First-principles data

1T-hafnium(IV) sulfide, Pt_i center, with the pure elements as reservoirs by HSE06 (remark: a lower state may be missing; a hybrid suits this metal reservoir poorly; not checked against measurements) -> defect formation energy at mid-gap 0.60 eV, stable charge state q at midgap EF 0.00 e, ΔEf(q = +2) with the Fermi energy at the VBM -0.81 eV, ΔEf(q = 0) with the Fermi energy at the VBM 0.60 eV
Al3Sc (Pm-3m), K migration by the vacancy mechanism, on Al's site, paired with a vacancy of Al by optB86b-vdW on r2SCAN geometries (remark: not checked against measurements; activation energies built on it missed their lab check) -> Em (3D) 1.64 eV, energy of the highest solute–vacancy exchange transition state above the lowest-energy solute–vacancy pair 1.64 eV
amorphous InGaZnO_x (In/Ga/Zn molar ratio 1/4/1), O atom (bonded to 2 In and 1 Ga; 3.80 Å from the defect) at interstitial H (charge +1; as a hydroxyl; nearest metals Ga at 2.3 Å, Ga at 2.4 Å, Zn at 2.5 Å, Zn at 2.6 Å and Ga at 3.1 Å) by HSE06 on r2SCAN geometries (remark: such values missed their lab check; a learned potential made the glass) -> ¹⁷O quadrupole coupling C_Q (eQV_zz/h) 5.76 MHz
Ru(0001), with a full layer of H in fcc hollows, O atom (in C8H21HfO4; bonded to C and Hf; O-C 1.40 Å, O-Hf 1.91 Å) of reacted Hf(OEt)4 (turned into C8H21HfO4 (with H from the slab, on Ru)), coverage 0.63 per nm² by r2SCAN on r2SCAN+rVV10 geometries (remark: other products may be lower) -> ground-state partial charge on O from Bader analysis -1.20 e, Q_Bader of O (final state, incl. core-hole charge) -0.71 e, Bader electrons gained by the adsorbate upon core-hole creation (overestimates the charge transfer) 0.39
cubic Y2O3 (Ia-3), Ca on Y's site next to interstitial H, charge -1, spin 1/2, on the Y site with 6 O at a mean 2.28 Å, about C1 symmetry, nucleus: O with 4 Y at 2.26 to 2.31 Å and 1 H at 2.50 Å, 2.5 Å from the atom with the most spin by r2SCAN on HSE06 geometries (remark: this charge is never the stable one; in a test radical the isotropic part was over 25% off the all-electron value) -> isotropic hyperfine parameter a for ¹⁷O -17.4 MHz, A_dip(¹⁷O) (A∥ = A_iso + 2A_dip) -9.40 MHz
monoclinic zirconium oxide (P21/c), Ni_Zr center, net spin 2 μB at charge -2 and 1 μB at charge -3 by HISS (remark: from an extrapolated curve; such values missed their lab check) -> ΔE_rel at q = -3, initial geometry q = -2 1.45 eV
Al vacancy near the heterointerface of Al0.25Ga0.75N grown pseudomorphically on GaN(0001), 6.1 Å into the Al0.25Ga0.75N from interface 2, the N face, (000-1), of GaN against Al0.25Ga0.75N, at a site bonded to 4 N by HISS (remark: one site in one model; the defect moves or rebonds away from this site; the same calculation in HSE06 missed its lab check) -> U_eff = E(q+1) + E(q−1) − 2E(q) at q = +3 1.11 eV
P-stacked bilayer of GaSe-type AlSe on the sliding path AbbA/BccB → AbbA/CaaC, sites lettered from the bottom, anions in capitals by LDA (remark: the same calculation in r2SCAN+rVV10 missed its lab check) -> domain wall (DW) width (shear type, Frenkel-Kontorova estimate) 4.48 nm
nickel monoaluminide (NiAl) (Pm-3m), B randomly substituted for Al, 11.8 per 100 lattice sites, or 24% of the Al sites by PBEsol (remark: the lattice partly rebuilt itself on relaxing; not fully relaxed) -> ρ_calc 6.16 g/cc, relative volume difference from the pristine crystal with the same number of sites (uncertain by 0.5 percentage points or more) -5.7 %
(110) face of bare tantalum, ordered monolayer of the phosphonic acid C6H6F9O3P (R-PO(OH)2 → RPO3H* + ½ H2, R = 1H,1H,2H,2H-perfluorohexyl), 3.72 molecules per nm², 2 per cell by rev-vdW-DF2 -> N_gauche in the tails 0 per cell, average number of bonds anchoring the adsorbate to the surface 2.5 per molecule, mean O_ads–Ta_surf bond length 2.16 Å
amorphous InGaZnO_x (In/Ga/Zn molar ratio 3/2/1), metal with a share of the trapped electrons at an O vacancy holding one H (charge -1; with two electrons trapped on metals) by LAK ΔSCF on r2SCAN geometries (remark: not checked against measurements; a learned potential made the glass; without the cell's charged background, about 0.2 eV higher per unit of positive charge; most sites may ionize in a larger cell; some sites include a lasting rearrangement of the glass; most sites are probably less stable than at charge +1) -> In 3d XPS binding-energy shift from the element's average in the defect-free film (lowest of 39 sites occupied by In) -1.02 eV, In 3d chemical shift with respect to the average In 3d binding energy in the defect-free film, highest of 39 sites where that atom is indium -0.02 eV, mean In 3d binding energy of the 10 sites bound to 3 O minus that of all In atoms in the defect-free film -0.47 eV, mean In 3d binding energy of the 14 sites bound to 4 O minus that of all In atoms in the defect-free film -0.45 eV, In 3d core-level shift (CLS) from the mean In 3d binding energy of the defect-free film, averaged over the 3 sites with 4 O and 1 H nearest neighbours -0.40 eV, mean In 3d binding energy of the 10 sites bound to 5 O minus that of all In atoms in the defect-free film -0.50 eV
zinc monoxide (ZnO), N_i center, charge 0, spin 1/2, about Cs symmetry, nucleus: O with 4 Zn at 1.95 to 1.98 Å, 2.99 Å from the atom with the most spin, mean of 2 alike by HSE06 -> isotropic hyperfine parameter a for ¹⁷O -5.10 MHz, A_dip(¹⁷O) (A∥ = A_iso + 2A_dip) -1.40 MHz, CQ(¹⁷O) 1.15 MHz, quadrupole asymmetry parameter 0.57, site spin magnetisation (Voronoi-cell integration) 0.007 electrons, net s-electron spin within the atom's projector augmented-wave sphere 0.001 electrons
gaseous AsCl2(NCO), name: dichloro(isocyanato)arsine by binary-encounter-Bethe (BEB) theory on G0W0 levels//ωB97X-D3(BJ) (remark: this method missed its lab check) -> σ_max (total electron-impact ionization) 14.5 Å²
H3PO4-mediated Si–O bond hydrolysis in Si(OSiH3)F2–OSiH3 (SiO2 cluster model) in water, 3 further explicit waters, etchant at 1 mol/L, associative path by LC-ωPBE-D3(BJ)/SMD//B3LYP-D4 (remark: this method missed its lab check) -> TS4 Gibbs energy ΔG referenced to the separate reactants at 25 °C (Si–O bond rupture) 56.4 kJ mol⁻¹
an extra Mo atom in amorphous GeS2, charge +1, mean over cells by r2SCAN (remark: a learned potential made the glass; the guest binds to a flaw of the glass in some cells) -> Bader charge of Mo in the initial state of the migration 1.40 e, total spin magnetic moment at the initial NEB endpoint 3 Bohr magnetons, nearest-neighbour distance of Mo in the initial state of migration 2.38 Å, E_strain of the glass (initial state of migration) 2.77 eV
amorphous InGaZnO_x (In/Ga/Zn molar ratio 5/1/6), O atom (bonded to 4 In; to 3 In without the defect; 3.75 Å from the defect) at interstitial H (charge -1; as a hydroxyl; nearest metals In at 2.6 Å, In at 2.6 Å, In at 2.6 Å, Ga at 2.7 Å and Zn at 2.9 Å) by LAK on r2SCAN geometries (remark: such values missed their lab check; a learned potential made the glass; it may ionize in a larger cell; metals trap two of the electrons, and in HSE06 such forms are almost never as stable as charge +1; includes a lasting rearrangement of the glass) -> ¹⁷O quadrupole coupling C_Q (eQV_zz/h) 2.58 MHz
monoclinic HfO2 (P21/c), Sr on Hf's site next to interstitial H, in its lowest form at each charge by r2SCAN (remark: not checked against measurements) -> relaxation volume for q = -1, EF at the VBM 14.1 Å^3, ΔV_rel (q = -1, EF = EC) 13.2 Å^3, change in formation energy per unit tensile biaxial strain in the (001) plane for charge state -1 with the Fermi level at the valence band maximum -307 meV/%, first derivative of the defect formation energy with respect to tensile strain, [100] uniaxial stress, q = -1, Fermi level pinned at the top of the valence band -129 meV/%
first-order saddle point on the gas-phase ligand-exchange pathway from TaH2I3 + SiH4 to TaH3I2 + SiH3I, singlet path by ωB97X-D3(BJ) -> imaginary frequency ν‡ (absolute value) 221 cm-1, Ta–Si distance for the extra bond between the two reactants 2.73 Å, MBO(Ta–Si) for the additional bond between reactants 1 and 2 0.40, Ta–H distance for the extra bond between the two reactants 2.24 Å, MBO(Ta–H) for the additional bond between reactants 1 and 2 0.18, net Hirshfeld charge on the first reactant moiety -0.05 e
a-GeSe, reaction Ge-Se + HF → Ge-F + H-Se of one molecule with one Ge-Se bond, at one 2.55 Å bond picked for a low transition state, with the attacked Ge bonded to 2 Se, and the leaving Se to 2 Ge at an angle of 107° to the bond by transition-state theory on r2SCAN+rVV10 (remark: not checked against measurements; a learned potential made the glass; may be several orders of magnitude too high; the attacked bond doesn't fully break; no tunnelling or back reaction) -> base-10 logarithm of the unimolecular rate constant in s⁻¹ for reaction of the pre-reactive complex at 25 °C 3.5, log10 of the reaction rate per bond in s⁻¹ at 25 °C, in equilibrium with the gas at 1 bar 2.6
Co(PF3)3* fragmentation step giving Co(PF3)2* + PF3* on a CoSi2(110) slab with an Co/Si mixed termination by rev-vdW-DF2 -> Co-P bond length in the transition state (breaking bond) 2.17 Å, magnitude of the imaginary vibrational wavenumber at the saddle point, slab kept rigid 36 cm-1, net adsorbate charge at the transition state from Bader analysis -0.32 e, ZPE correction to the forward barrier -0.02 eV
Sn substituting for Co at the coincidence interface of Si-terminated CoSi2(111) with two sheets of graphene, one solute atom per 1.10 nm², matched at 3:7 surface cells, rotated by 10.9°, graphene strained by 0.1% and 0.1% by r2SCAN+rVV10 (remark: the same calculation in r2SCAN missed its lab check; an idealized interface, with no sites tried inside the graphene) -> Rice-Wang strengthening energy per solute atom (positive = strengthening, negative = embrittling), solute remaining on the CoSi2 surface -0.32 eV, change in ideal work of separation per unit area on solute segregation, solute remaining on the CoSi2 surface -0.05 J/m^2
CaF2 (Fm-3m), interstitial N, in the lowest form on its migration path by HSE06 (remark: a rival form or path lies close; not checked against measurements) -> relaxation volume for q = -1, EF at the VBM 14.2 Å^3, ΔV_rel (q = -1, EF = EC) 2.0 Å^3
ruthenium oxide (RuO2) (P42/mnm), fluorine trapped by the ruthenium vacancy, F next to 2 Ru and 2 O, host O displaced off the lattice sites by RPBE on rescaled r2SCAN geometries (remark: not checked against measurements; run without spin, though r2SCAN would give the crystal moments) -> Eb of interstitial F to the vacancy (no ZPE, Eb > 0 for attraction) 1.96 eV, Eb(F–vacancy) for interstitial F (positive = bound, incl. r²SCAN ZPE) 1.98 eV
rhombohedral barium titanium oxide (R3m), Er_Ba center by DD-RSH-CAM (remark: this method missed its lab check on levels) -> zero-phonon line energy E_ZPL for capture of a hole by the defect with charge 0 3.90 eV, E_rel (h⁺ capture at q = 0) 1.19 eV, average phonon energy for hole capture in charge state 0 79 meV, Huang–Rhys factor (lower bound) for hole capture in the 0 charge state 15.1, classical barrier ΔEb for non-radiative hole capture in the 0 charge state 1.54 eV, PL peak position for radiative hole capture by the 0 charge state 2.71 eV